When Cs2UI6 (space group P-3m1) is calculated with HSE06 (remark: doubtful), the calculated E_gap is 2.56 eV.
When a (110) thin film of HgTl (thickness ~11 Å, Mg replacing the outermost Hg atoms) is calculated with PBEsol, the calculated E_gap is 0.00 eV.
When the (11-20) surface of GaAl5 (space group P-6m2) (8.5 Å film) is calculated with LDA, the calculated E_gap is 0.00 eV.
When the Cu2SnSr (11-20) surface (space group R-3m) (6.7 Å thick layer) is calculated with HSE06, the calculated E_gap is 0.00 eV.
When the (100) surface of LaScTiIr2 (space group I-4m2) (8.5 Å film) is calculated with HSE06, the calculated E_gap is 0.00 eV.
When the PdSc6Si2 (10-10) surface (space group P-62m) (18.9 Å thick layer) is calculated with HSE06, the calculated E_gap is 0.00 eV.
We ran LDA on the (010) surface of SrMg5In6 (space group Cmmm) (7.1 Å film) and found that its calculated E_gap is 0.00 eV.
When Sc2Pd2Ga (space group Immm) is calculated with AM05, the calculated E_gap is 0.00 eV.
We ran HSE06 on a (010) thin film of Sc6Se5Si (thickness ≈ 12 Å, indexed as {110} in the underlying cubic cell, Y substituted for the outermost Sc) and found that its calculated E_gap is 0.00 eV.
When the Co2SnZr2 (100) surface (space group P4/mbm) (14.2 Å thick layer) is calculated with r²SCAN, the calculated E_gap is 0.00 eV.
We ran HISS on the (0001) surface of Sc4Co2Cu (space group R-3m) (14.1 Å film) and found that its calculated E_gap is 0.00 eV.
When CdMg3Se3Te3Zn2 (space group Cm) is calculated with PBEsol+D3, the calculated E_gap is 1.50 eV.